When Ti$_3$O (P312) (T/K = 300) is calculated with r2SCAN, the force from third-order IFCs as % of that from second-order IFCs at classical thermal displacements is 14 and the percentage share of four-phonon interactions in the scattering of heat-conducting phonons is 2.

We ran r2SCAN on Y$_3$NiAlS$_7$ (P6$_3$) and found that its Δa/a$_0$ in percent at a ΔV/V$_0$ of 1% is 0.36 and its axial strain ε$_c$ (%) at a volume strain of 1% is 0.28.

We ran r²SCAN with spin–orbit coupling on electrons in GaPO$_3$S (P1) and found that its thermoelectric power (TEP) at 600 K with doping of 1e+18 per cubic centimetre is -497 uV/K, its thermoelectric power (TEP) at 600 K with doping of 1e+19 per cubic centimetre is -301 uV/K and its thermoelectric power (TEP) at 600 K with doping of 1e+20 per cubic centimetre is -127 uV/K.

When BaCaV$_2$O$_7$ (Pnma) is calculated with r2SCAN, the square root of the a-axis mean-square displacement of V at 298 K is 0.095 Å, the root-mean-square displacement of vanadium atoms along b at 298 K is 0.095 Å, the root-mean-square displacement of vanadium along the c axis at 298 K is 0.106 Å, the square root of the a-axis mean-square displacement of O at 298 K is 0.124 Å, the root-mean-square displacement of oxygen atoms along b at 298 K is 0.135 Å and the root-mean-square displacement of oxygen along the c axis at 298 K is 0.142 Å.

We ran r2SCAN on Y$_4$GaGe$_3$ (Pmm2) and found that its phonon energy at 50% accumulation of the 77 K electrical resistivity is 16 meV.

When Bi$_2$MnGaO$_6$ (P1) is calculated with r²SCAN+U and HSE06, the frequency of the strongest IR mode is 307 1/cm, the integrated intensity of the strongest infrared absorption band is 1418 km/mol, the sum of IR intensities is 10076 km/mol and the maximum polar-mode LO frequency ω$_{LO}$ is 682 1/cm.

When holes in Zn$_2$P$_2$S$_6$ (C2/m) is calculated with r²SCAN with spin–orbit coupling, the (S²σ/τ)_max at T = 300 K is 13 ×10¹⁰ W/(m K² s), the (S²σ/τ)_max at T = 600 K is 29 ×10¹⁰ W/(m K² s) and the (S²σ/τ)_max at T = 900 K is 41 ×10¹⁰ W/(m K² s).

When electrons in Cs$_2$LiScI$_6$ (P-3m1) is calculated with r²SCAN with spin–orbit coupling, the thermoelectric power (TEP) at 900 K with doping of 1e+18 per cubic centimetre is -776 uV/K, the thermoelectric power (TEP) at 900 K with doping of 1e+19 per cubic centimetre is -577 uV/K, the thermoelectric power (TEP) at 900 K with doping of 1e+20 per cubic centimetre is -379 uV/K and the thermoelectric power (TEP) at 900 K with doping of 1e+21 per cubic centimetre is -185 uV/K.

We ran HSE06 with spin–orbit coupling on holes in CsSnSe$_3$ (P-1) and found that its (S²σ/τ)_max at T = 300 K is 14 ×10¹⁰ W/(m K² s), its (S²σ/τ)_max at T = 600 K is 21 ×10¹⁰ W/(m K² s) and its (S²σ/τ)_max at T = 900 K is 23 ×10¹⁰ W/(m K² s).

When ordered MoTe$_{0.5}$Se$_{1.5}$ (P3m1) (T/K = 300) is calculated with r²SCAN+rVV10, the κ$_{lat}$ (a axis) is 38 W m-1 K-1, the LTC along the b-axis is 38 W m-1 K-1 and the lattice thermal conductivity κ$_l$ in the c direction is 1.8 W m-1 K-1.

When AlB2-type CrB$_2$ (T/K = 600) is calculated with r2SCAN, the phonon frequency below which 50% of the heat is carried is 142 1/cm and the phonon frequency below which 90% of the heat is carried is 559 1/cm.

We ran r2SCAN on La$_3$Cu$_3$Sb$_4$ (I-43d) (remark: signs depend on the cell's orientation) and found that its piezoelectric polarisation per unit strain, e$_{14}$ is -0.41 C/m2.